First-principles data

According to DFT-r2SCAN, Ni3IrGe2Si2 [I4mm] (remark: doubtful: the cell and its end members may not have kept one structure) has an energy of mixing ΔE_mix (reference states: Ni2GeSi and Ir2GeSi, both in space group Pmm2) of -33.22 meV atom⁻¹. At the SevenNet-0 (machine-learned potential) level, NiIr3Ge2Si2 [Fmm2] (remark: doubtful: the cell and its end members may not have kept one structure) shows an energy of mixing ΔE_mix (reference states: Ni2GeSi and Ir2GeSi, both in space group Pmm2) of -34.67 meV atom⁻¹.